First-principles data

| Crystal | Symmetry | System | Method | Remark | Substitution energy E_sub [eV] |
|---|---|---|---|---|---|
| Ca2PtAu | Amm2 | Zr substituting for Ca (next to 4 Au and 3 Pt), 1 in 12 | SevenNet-0 (machine-learned potential) | - | 0.3 |
| Ag₇In | Fm3̄m | aluminum atom occupying an indium lattice site, on 1 of 4 sublattice sites | r2SCAN+rVV10 | doubtful: it includes the strain energy of another functional's geometry | 0.1 |